Computed values

Calculations on CdIn2Se4 (I-42m) with r2SCAN+rVV10, with polar phonons by Feynman's polaron yield an electron large-polaron effective mass of 0.142 mₑ and a phonon-renormalized hole mass (Fröhlich polaron) of 0.680 mₑ.
With r2SCAN, averaged at 300 K, we obtain for Y2GaSbO7 (Imma) a mean hole effective mass m_h* of 1.60 mₑ.
Calculations on Ac1 Rb1 Se4 Si1 (P21/m) with r2SCAN+rVV10 yield an atomic volume of 30.7 A^3/atom.
Calculations on Cl1 N1 Th1 (P4/nmm) with r2SCAN+D4 yield an atomic volume of 19.3 A^3/atom.